| Crystal | Symmetry | System | Theory | Remark | Result |
|---|---|---|---|---|---|
| interstitial O near the Si(001)/Si₂N₂O interface | - | 1.8 Å into the Si from interface 2, bonded to 2 Si at charge 0, bonded to 2 Si at charge -2 | TASK | one site in one model; shallow levels aren't counted | charge state of lowest formation energy over the whole Si band gap 0.00 e |
| interstitial H in amorphous In-Ga-Zn oxide (In:Ga:Zn = 5:1:6) | - | - | DD-PBE0 + transition-state theory with r²SCAN prefactors | a learned potential made the glass; the activation energy is too high, to judge by measurements | sample-to-sample σ of the diffusion activation energy Ea(D), charge +1, temperature range 100–400 °C 0.13 eV |
| OH-terminated α-cristobalite SiO₂(101) with 4.9 OH nm⁻² as single silanols | - | reaction O-Al(iBu)2* + H2O → O-Al(iBu)(OH)* + isobutane (co-reactant's ligand exchange; following O-H* + Al(iBu)3 → O-Al(iBu)2* + isobutane; the grafted Al is bonded to one O and one OH of the surface), slab area 1.63 nm² per cell | transition-state theory on r²SCAN+rVV10 | this method missed its lab check on barriers | log10 of the barrier-crossing rate in s⁻¹ per vacant site from the gas phase at 400 °C and 1 Torr 4.7; lg(k/s⁻¹) for passage over the barrier from the adsorbed state at 100 °C 5.9; lg(k/s⁻¹) for passage over the barrier from the adsorbed state at 200 °C 7.3; lg(k/s⁻¹) for passage over the barrier from the adsorbed state at 300 °C 8.1; lg(k/s⁻¹) for passage over the barrier from the adsorbed state at 400 °C 8.7 |
| a-GaZnO (Ga:Zn = 5:1) | - | Ga atom (bonded to 4 O; 2.40 Å from the defect) at interstitial H (charge -1; as a hydroxyl; nearest metals Ga at 2.3 Å, Ga at 2.4 Å, Ga at 2.6 Å, Ga at 2.7 Å and Zn at 3.1 Å) | HSE06 on r²SCAN geometries | such values missed their lab check; a learned potential made the glass; metals trap two of the electrons | ⁷¹Ga quadrupole coupling constant (C_Q) -36.1 MHz |
| alpha-Ga2O3 | R-3c | Ca on Ga's site | DD-RSH-CAM | a further charge may be stable; this method missed its lab check | lower end of the stable charge-state range -1 e |
| Si vacancy with added H near the interface of nitrided SiO2 on 4H-SiC(11-20) | - | 2.2 Å into the 4H-SiC from interface 1 | HSE06 hybrid DFT | one site in one model; the defect moves or rebonds away from this site; includes a wider rearrangement of the stack; not checked against measurements | binding energy relative to an isolated H atom with the Fermi level at midgap of 4H-SiC (positive = bound) 3.37 eV |
| ZrO₂ with an amorphous structure | - | reaction Zr-O + CH3OH → Zr-OCH3 + H-O of one molecule with one Zr-O bond, one bond selected for low ETS, r = 2.02 Å, CN(attacked Zr) = 6 O, CN(leaving O) = 3 Zr, θ(Zr–O–Zr) = 130° and 132° relative to the bond | PBE0-D3(BJ) on r²SCAN+rVV10 geometries | a learned potential made the glass; the attacked bond doesn't fully break | theoretical Γ-point band gap of the cell at the transition state 5.91 eV; theoretical Γ-point band gap of the product supercell 5.90 eV |
| BN | - | knocked-on boron atom, hexagonal BN structure, bonded to 3 N, 192-atom cell at 0 K, at r2SCAN+rVV10's lattice, kicked about 3° off [11-20], 33° from pointing at a bonded neighbour, on a line that passes 0.1 Å from the B atom 2.5 Å ahead, one trajectory after a recoil of 81 eV | PBEsol on r²SCAN geometries | not checked against measurements | trajectory's peak potential energy above that of the defect-free crystal 54.64 eV |